First-principles data

With rev-vdW-DF2//r2SCAN+rVV10, we obtain for the removal of one surface atom as LaCl3(g) on rearranged hydroxyl-terminated (OH) hexagonal La2O3(0001) slab after HCl adsorption at 5.0 molecules nm⁻² (cell area 1.20 nm²) (remark: not checked against measurements; a rebuilt layer, which a real surface needn't reach; an upper bound) a lowest removal energy found among the sites, with any ligands supplied by the surface of 4.20 eV.
With LDA, we obtain for the rutile polymorph of TiO2 ((100) film strained 25% of the way to the lattice of MoO2, space group Pnnm, the ideal rutile cell's axes) (remark: not checked against measurements) an a-axis length of 4.539 angstrom, a unit-cell edge length b of 4.617 angstrom, a cell parameter along the c axis of 2.879 angstrom and a cell volume per formula unit of 30.16 Å3.
Calculations on a carbon dopant on an oxygen site in beta-gallium sesquioxide (O site, CN = 3 (Ga), d_avg = 1.87 Å, M = 1 μB (q = +1), 0 μB (q = 0)) with HISS (remark: one charge is never the lowest (negative U); such values missed their lab check) yield a relaxation energy in charge state +1, from the equilibrium geometry of charge state 0 of 1.44 eV, a mean number of phonons emitted (Huang–Rhys factor) on relaxing in charge state +1 from the charge 0 geometry of 34, an effective phonon energy at charge +1, +1/0 configuration coordinate of 38 meV, a relaxation energy in charge state 0, from the equilibrium geometry of charge state +1 of 1.69 eV, a mean number of phonons emitted (Huang–Rhys factor) on relaxing in charge state 0 from the charge +1 geometry of 35 and an effective phonon energy at charge 0, +1/0 configuration coordinate of 45 meV.
With r2SCAN+rVV10, we obtain for initially clean monoclinic HfO2(-111) with 5.3 HCl per nm² adsorbed (cell area 1.31 nm²) (remark: a rebuilt layer, which a real surface needn't reach) a mean QTAIM (Bader) atomic charge of added Cl bonded to 2 Hf of -0.69 e and a r(Cl-Hf), average bond length for added Cl atoms bonded to 2 Hf of 2.618 angstrom.
Calculations on the gas-phase dissociative ionization e⁻ + HfHF2 → HfF2 + H⁺ + 2 e⁻ with ωB97M-V//ωB97X-D3(BJ) (remark: not checked against measurements; the spin-orbit correction may lower a closed shell slightly too much) yield a thermochemical threshold at 0 K of 16.34 eV.
With r2SCAN+rVV10, we obtain for the etch step *In + *PH2 + HF(g) → *In-F + PH3(g) (HF turning PH2 into PH3; once the site has reacted with 1 HF) on InP(100)-(2×2), ending in P dimers with one H each (1.39 nm² cell) (remark: not checked against measurements; a better way to the gas may need less; a spin crossing wasn't calculated) an overall activation barrier including product desorption (maximum energy increase from any state to a subsequent one) of 2.42 eV.
With LAK on r2SCAN geometries, we obtain for an O atom (neighbours Zn at 2.03 Å (which has 4 O), Zn at 2.03 Å (4 O), In at 2.15 Å (5 O), In at 2.15 Å (4 O); 3.0 Å from the defect) at an O vacancy (charge +1; the missing O was bonded to 3 In and 1 Zn; nearest metals In at 2.3 Å, Zn at 2.5 Å, In at 2.5 Å, In at 2.6 Å and In at 3.0 Å) in amorphous indium gallium zinc oxide with an atomic ratio of In:Ga:Zn = 1:3:6 (remark: not checked against measurements; a learned potential made the glass; it may ionize in a larger cell; this form is never the stable one in HSE06) an A_iso(¹⁷O) of -138 MHz, a ¹⁷O hyperfine principal value (smallest in magnitude) of -127 MHz, an intermediate-magnitude ¹⁷O A-tensor principal component of -127 MHz and a largest-magnitude principal component of the oxygen-17 hyperfine interaction of -160 MHz.
With LAK on r2SCAN geometries, we obtain for an In atom (neighbours O at 2.05, 2.08, 2.11, 2.20 and 2.25 Å; nearest metal Zn at 3.01 Å; 4.55 Å from the defect) at an O vacancy (charge +1; the missing O was bonded to 3 In and 1 Ga; nearest metals In at 1.8 Å, Ga at 2.0 Å, In at 2.5 Å, In at 2.6 Å and Zn at 3.2 Å) in low-density amorphous InGaZnO4 (5.53 g/cm³) (remark: not checked against measurements; a learned potential made the glass; the isotropic part lacks core polarization; this form is never the stable one in HSE06) an A_iso(¹¹⁵In) of 40.8 MHz, a principal value of A(¹¹⁵In) with the smallest magnitude of 39.5 MHz, a second-strongest principal hyperfine coupling to the indium-115 nucleus of 40.2 MHz and a ¹¹⁵In A-tensor principal value (largest by absolute value) of 42.6 MHz.
With rev-vdW-DF2, we obtain for SiCl2OCH(CH2N(CH3)2)(CH3) adsorbed on Ni/Si-terminated NiSi(010) (axes b < a < c) (remark: the surface itself rearranges) an O–Si bond length in the adsorbate of 1.76 angstrom and a maximum Si–Cl bond distance in the adsorbate of 2.11 angstrom.
Calculations on the reaction IrH(PF3)4(g) + 23/2 H2(g) → Ir(s) + 4 PH3(g) + 12 HF(g) with r2SCAN+rVV10//rev-vdW-DF2 (remark: this method missed its lab check, putting depositions too far uphill) yield a reaction energy (electronic) of 8.63 eV, a reaction free energy at 200 °C with each gas at 1 bar of 5.75 eV, a reaction free energy at 300 °C with each gas at 1 bar of 5.00 eV and a reaction free energy at 400 °C with each gas at 1 bar of 4.27 eV.
Calculations on the reaction N-H* + Ru(acac)3 → N-Ru(acac)2* + Hacac (Ru(acac)3 = tris(acetylacetonato)ruthenium) on AlN(0001) fully covered by NH2 and NH3 in a 3:1 ratio, one per top Al site (1.00 nm² supercell, gas pressure 10 Pa) with transition-state theory on HSE06-D3(BJ)//r2SCAN+rVV10 (remark: r2SCAN+rVV10 missed its lab check on sticking probabilities; a higher saddle may lie on the way; crowded by its periodic images; the polar slab has an unscreened field) yield a log10 of the site-normalized net reaction rate in s⁻¹ at 150 °C, with competing channels neglected of -11.0, a log10 of the site-normalized net reaction rate in s⁻¹ at 250 °C, with competing channels neglected of -9.8, a log10 of the site-normalized net reaction rate in s⁻¹ at 350 °C, with competing channels neglected of -8.9 and a log10 of the site-normalized net reaction rate in s⁻¹ at 450 °C, with competing channels neglected of -8.3.
With HSE06 on r2SCAN geometries, we obtain for a Ga atom (bonded to 4 O; 3.02 Å from the defect) at interstitial H (charge -1; as a hydroxyl; nearest metals Ga at 2.4 Å, Zn at 2.4 Å, Ga at 2.7 Å, Ga at 2.9 Å and Ga at 2.9 Å) in a-GaZnO (Ga:Zn = 2:1) (remark: such values missed their lab check; a learned potential made the glass; metals trap two of the electrons, and in HSE06 such forms are almost never as stable as charge +1; includes a lasting rearrangement of the glass) a NQCC C_Q for Ga-71 of 11.0 MHz.
Calculations on the reaction HBr* + O* → OH* + Br* on Si-terminated Mo5Si3(110) with harmonic transition-state theory on rev-vdW-DF2 (remark: this method missed its lab check on barriers) yield a log₁₀(k1/s⁻¹), forward step, per site with θ = 1 for each adsorbed reactant, T = 200 °C of 11.7, a log₁₀(k1/s⁻¹), forward step, per site with θ = 1 for each adsorbed reactant, T = 300 °C of 11.8, a log₁₀(k1/s⁻¹), forward step, per site with θ = 1 for each adsorbed reactant, T = 400 °C of 11.9 and a log10 of the reverse rate constant in s⁻¹ at 300 °C, per site at unit coverages of 2.5.
Calculations on thiophene adsorbed on hydroxylated anatase TiO2(001), with 4.7 terminal OH per nm² (molecular adsorption, coverage 0.78 nm⁻²) with r2SCAN+rVV10 (remark: not checked against measurements; the real surface's reconstruction is left out) yield an adsorption energy (negative if bound) of -0.56 eV.
Calculations on an O atom (bonded to 3 Al at 1.85 to 2.10 Å and 1 W at 2.11 Å; 2.1 Å into the amorphous Al2O3 from the electrode's outer plane) in a stack of a-Al2O3 between two W(110) contacts (6.2 extra O/nm²) with r2SCAN ΔSCF (remark: atoms' shifts narrowly missed their lab check; one small model of the interface; the stack has a lower, rebuilt form; the shift's zero is unsure by a few tenths of an eV) yield an O 1s core-level shift with respect to the mean binding energy in a-Al2O3 3–5.5 Å from the metal of -0.98 eV.
Calculations on gaseous SiCl(SH) (name: chloro(sulfanyl)silicon) with ωB97M-V without VV10//ωB97X-D3(BJ) (remark: not checked against measurements) yield a mean electronic polarisability at zero frequency of 9.97 Å3.